Compound  Symmetry  Case  Theory  Remark  Result
MnGe2O5  No. 62  temperature: 300  DFT-r2SCAN  without scattering by spins  highest principal lattice thermal conductivity (LTC) at 300 K from an r2SCAN phonon BTE calculation 9.81 W m⁻¹ K⁻¹; directionally averaged lattice thermal conductivity κl at 300 K for a monoisotopic composition (Peierls–Boltzmann equation, r2SCAN) 4.64 W m⁻¹ K⁻¹; lattice thermal conductivity along the a axis at 300 K from the Boltzmann transport equation with r2SCAN 1.96 W m⁻¹ K⁻¹; BTE-calculated b-direction phonon thermal conductivity κph at 300 K in r2SCAN 9.81 W m⁻¹ K⁻¹; lattice thermal conductivity κL in the c direction at 300 K from the phonon BTE with the r2SCAN functional 2.02 W m⁻¹ K⁻¹
Cs3KRe2N6  No. 12  -  DFT-r2SCAN  -  highest principal lattice thermal conductivity (LTC) at 300 K from an r2SCAN phonon BTE calculation 1.95 W m⁻¹ K⁻¹
Cs4ZnBeSn2Te8  No. 134  -  r2SCAN+rVV10  -  highest principal lattice thermal conductivity (LTC) at 300 K from an r2SCAN phonon BTE calculation 1.61 W m⁻¹ K⁻¹
PtN2  Pa-3  -  DFT-r2SCAN  -  highest principal lattice thermal conductivity (LTC) at 300 K from an r2SCAN phonon BTE calculation 275.94 W m⁻¹ K⁻¹